Computed values

manganese zinc sulfide (Mn2ZnS3) (space group Immm), (001) surface, 16.0 Å film; DFT-PBEsol (remark: not the ground state); mean distance to the nearest neighbour 2.417 Å; distance between the film's outermost nuclei 14.45 Å; shortest distance between two atoms 2.340 Å
ordered Ga0.5Al0.5N (11-20) (space group P3m1), 9.4 Å film; DFT-PBE; calculated band gap 2.39 eV
CuAg4Al intermetallic (space group Pm); DFT-PBE; density 8.788 g/cm³; mean distance to the nearest neighbour 2.755 Å; lattice constant a 4.833 Å; lattice constant b 2.952 Å; lattice constant c 6.927 Å; mean distance from Cu to its 12 nearest neighbours 2.841 Å
In3Ga3PAs5 (space group Pmm2); DFT-r2SCAN; lattice constant a 4.135 Å; lattice constant b 12.38 Å; lattice constant c 5.876 Å
lanthanum nickel silicide (LaNiSi) (space group I41md); DFT-PBE; volume 20.5 Å³ per atom
titanium aluminum oxide (TiAlO3) (space group R3c); DFT-HSE06; net moment 0.20 μB per atom
Ta (space group Im-3m), Mo substituting for Ta, 1 in 32; DFT-PBE (remark: doubtful: it includes the strain energy of another functional's geometry); substitution energy -0.35 eV
ordered Hf0.5Zr0.5Si, (001)-oriented film, about 12 Å thick (on the ordered crystal's own axes), with Sc for the outermost Zr; DFT-PBEsol; work function 3.15 eV
LuTaO4 (lutetium tantalate) (space group Pc), (010) surface, 10.2 Å film; SevenNet-0 (machine-learned potential); surface energy 0.67 J/m²
CdGeN2 (cadmium germanium nitride) (space group P3m1), (11-20) surface, 4.9 Å film; PET-OMat-S (machine-learned potential); surface energy 0.73 J/m²
α-Ga2O3 (space group R-3c), (0001) surface, 9.1 Å film; PBE+D3(BJ); ionization potential 6.80 eV
cobalt tungsten phosphide (CoWP) (space group Pnma), (001) surface, 13.5 Å film; r2SCAN+SOC; density of states within about 0.2 eV of the Fermi level 0.624 states/eV per atom
Si2GeN4 (010) (space group P21/m), 4.5 Å film; DFT-PBE; surface energy 2.53 J/m²
Hg3ZnTe4 (space group P-43m), Bi substituting for Te, 1 in 16; SCAN; calculated gap between filled and empty levels 0.000 eV
ordered CdS0.4Se0.4Te0.2 (space group I-4m2); DFT-PBE (remark: doubtful); hole mass (harmonic mean over directions) 0.239 m_e
trigonal GST-147, substitutional Ti on the Sb site (site 1 of 2), 8.33% Ti; rev-vdW-DF2; net spin moment of the cell 0.987 μB; largest spin moment on one atom 0.791 μB
CdTiBrCl5, sheet; DFT-PBEsol; electron affinity 5.67 eV
L10 PtFe (110), 5.7 Å film; AM05; density of states within about 0.2 eV of the Fermi level 1.014 states/eV per atom; spin polarisation near the Fermi level -52.96 %; largest spin moment on one atom 3.228 μB
Ga2AlPAs2 (space group P3m1), (11-20) surface, 4.0 Å film; PBE0@PBE; calculated smallest direct gap 3.288 eV
ordered Sb2Se1.5Te1.5 (space group Pm), freestanding sheet, 2 layers; DFT (LDA) (remark: doubtful); ionization potential 4.52 eV
pyrochlore yttrium hafnate; SevenNet-l3i5 (machine-learned potential); energy of formation -3.56 eV per atom
lithium zinc germanide (Li2ZnGe) (space group F-43m); DFT-PBEsol (remark: doubtful); density of states within about 0.2 eV of the Fermi level 0.031 states/eV per atom
titanium niobium nitride (Ti3NbN4) (space group P4/mmm), (110) surface, 8.6 Å film; DFT-PBE; surface energy 1.18 J/m²
α-LiAlO2 (space group R-3m), neutral F interstitial, 28-atom cell; HSE06@PBE; calculated widest gap near the Fermi level 5.069 eV; calculated gap between filled and empty levels 3.338 eV; net spin moment of the cell 1 μB; largest spin moment on one atom 0.320 μB
barium titanium tin oxide (Ba4Ti3SnO12) (space group R3m); rigid-ion Morse (force field) (remark: doubtful); volume 13.1 Å³ per atom
Pb4CdS4Se (space group Cm); DFT-PBEsol; lattice constant a 13.70 Å; lattice constant b 4.143 Å; lattice constant c 10.12 Å; β of the conventional cell 119.6 °
GeSiO4 (space group Cmmm), (010) surface, 12.3 Å film; MS2; ionization potential 7.99 eV
lanthanum lutetium aluminum oxide (LaLuAl2O6) (space group R3); DFT-PBE; density 7.145 g/cm³; mean distance to the nearest neighbour 1.987 Å; lattice constant a 5.333 Å; lattice constant c 13.13 Å; mean distance from Lu to its 6 nearest neighbours 2.297 Å; mean distance from La to its 6 nearest neighbours 2.520 Å
Hf2Au intermetallic, (110)-oriented film, about 9 Å thick, with Cd for the outermost Au; optB88-vdW; work function 4.01 eV
Al3As2Sb (11-20) (space group P3m1), 8.3 Å film; DFT-PBE; ionization potential 5.10 eV
hafnium niobium sulfide (HfNbS4) (space group P-3m1), substitutional Bi on the S site (next to 3 Nb), 25% Bi; PBE+D3(BJ); density of states within about 0.4 eV of the Fermi level 0.417 states/eV per atom
BN (boron nitride) (space group P-6m2), freestanding sheet, 4 layers; HSE06@PBE (remark: doubtful); ionization potential 6.68 eV